TASK gives an O vacancy near the interface of amorphous HfO2 on amorphous InGa3Zn2O8 (2.5 Å into the amorphous InGa3Zn2O8 from interface 1, at a site bonded to 2 Ga + 1 In) (remark: one site in one model; a metastable level in HSE06; not converged with the cell's size; the same calculation in HSE06 missed its lab check) a +1/0 CTL referenced to the VBM of amorphous InGa₃Zn₂O₈ of 1.69 eV. TASK gives interstitial H near the interface of amorphous Al2O3 on amorphous InGa3Zn2O8 (4.1 Å into the amorphous Al2O3 from interface 2, bonded to 1 O at charge +1, bonded to 2 Al at charge -1) (remark: one site in one model; one charge is only metastable; its depth differs with its charge; the same calculation in HSE06 missed its lab check) a +1/-1 CTL referenced to the VBM of amorphous InGa₃Zn₂O₈ of 2.78 eV.